[r²SCAN] Ce-substituted ZnO in the rocksalt structure (cation-site occupancy: 2.08% Ce, 2.08% compensating vacancies), cell and ions relaxed to zero stress, single Zn46CeO48 SQS cell (remark: the same calculation in r2SCAN+rVV10 missed its lab check): energy relative to the wurtzite phase = 179.3 meV per formula unit